Computed values

Crystal & Space group & Theory & Result \\
\hline
PbMgZn$_{2}$Te$_{4}$ & P3m1, no. 156 & PBEsol & volume 33.0 Å3/atom \\
BeHgGe$_{2}$P$_{4}$ & I$\bar{4}$, no. 82 & PET-OMAD-S (machine-learned potential) & E$_{form}$ -0.12 eV atom⁻¹ \\